Simulation summary

## BaO₈Si₂U (Cmcm)
DFT (r2SCAN) results
volume: 14.9 Å³/atom

## CuAu(101) on WO3(001) (monoclinic tungsten trioxide structure)
r2SCAN+rVV10 results
remark: this method failed a lab check: a work of adhesion's change between two substrates
work of separation: 0.660 J/m²
work of adhesion (at most twice the metal's surface energy): 0.661 J/m²
contact angle: 122 degrees

## film of β′-NbRu (101) on orthorhombic W₂C (101)
r2SCAN+rVV10 results
work of separation: 4.81 J/m²
shortest distance across: 2.10 Å
contact potential: -0.0725 eV

## P-3m1 BaMg2P2(10-11) on R3c Ag3AsSe3(11-20)
r2SCAN+rVV10 with HSE06 band edges results
valence offset (film less substrate): -0.536 eV
conduction offset (film less substrate): -0.126 eV

## film of hexagonal La (0001) on hexagonal LaSeF (0001)
r2SCAN+rVV10 results
shortest distance across: 2.78 Å
interface dipole: -1.11 eV

## film of hexagonal Hf₃Al₃C₅ (0001) on tetragonal MnF₂ (101)
r2SCAN+rVV10 results
shortest distance across: 1.77 Å
interface dipole: -0.660 eV

## film of rock-salt PaN (100) on cubic BAs (110)
r2SCAN+rVV10 results
shortest distance across: 2.57 Å
interface dipole: -2.51 eV

## cubic PrN (100)/hexagonal MoTe₂ (0001) heterojunction
r2SCAN+rVV10 with HSE06 band edges results
remark: 4f levels left out
valence offset (film less substrate): 0.818 eV
conduction offset (film less substrate): 0.0270 eV

## film of MAX-phase V₂GaC (0001) on orthorhombic BaPd (010)
r2SCAN+rVV10 results
work of separation: 1.78 J/m²
shortest distance across: 2.53 Å
contact potential: 2.74 eV

## film of hexagonal Zr (10-11) on hexagonal NbSe₂ (0001)
r2SCAN+rVV10 results
work of separation: 3.12 J/m²
shortest distance across: 2.67 Å
contact potential: -1.73 eV

## YOBr/Mo₀.₂₅W₀.₇₅Se₂ vdW heterojunction
r2SCAN+rVV10 with HSE06 band edges results
electron barrier from the lower sheet into the upper: 1.45 eV

## Fe5Ni4 (I4/mmm)
DFT (r2SCAN) results
shear modulus: 72 GPa
Young's modulus: 193 GPa